DFT results

Ni₂Ta₃SiC [Fd3̄m, No. 227], temperature: 1600 by PET-MAD -> mean linear thermal expansion coefficient from 300 to 1600 K by molecular dynamics with a universal interatomic potential 8.6 ×10⁻⁶ K⁻¹, α_max − α_min among the a, b and c axes (300 K to 1600 K, uMLIP-MD) 0.0 ×10⁻⁶ K⁻¹
Ni₇O₈ [Fm3̄m, No. 225], temperature: 1600 by PET-OMat -> mean linear thermal expansion coefficient from 300 to 1600 K by molecular dynamics with a universal interatomic potential 15.5 ×10⁻⁶ K⁻¹, α_max − α_min among the a, b and c axes (300 K to 1600 K, uMLIP-MD) 0.0 ×10⁻⁶ K⁻¹
Ruddlesden-Popper Fe₂Sr₃O₆, temperature: 1600 by PET-OMat -> mean linear thermal expansion coefficient from 300 to 1600 K by molecular dynamics with a universal interatomic potential 27.1 ×10⁻⁶ K⁻¹, α_max − α_min among the a, b and c axes (300 K to 1600 K, uMLIP-MD) 5.9 ×10⁻⁶ K⁻¹
Ba2SrTeO6 [R-3], temperature: 1600 by PET-MAD -> mean linear thermal expansion coefficient from 300 to 1600 K by molecular dynamics with a universal interatomic potential 12.9 ×10⁻⁶ K⁻¹
Rh₃Ni₃TiB₃ [P6₃mc, No. 186], temperature: 1600 by PET-MAD -> mean linear thermal expansion coefficient from 300 to 1600 K by molecular dynamics with a universal interatomic potential 11.6 ×10⁻⁶ K⁻¹, α_max − α_min among the a, b and c axes (300 K to 1600 K, uMLIP-MD) 4.0 ×10⁻⁶ K⁻¹
IrScYLi [F4̄3m, No. 216], temperature: 1600 by PET-MAD -> mean linear thermal expansion coefficient from 300 to 1600 K by molecular dynamics with a universal interatomic potential 15.5 ×10⁻⁶ K⁻¹, α_max − α_min among the a, b and c axes (300 K to 1600 K, uMLIP-MD) 0.0 ×10⁻⁶ K⁻¹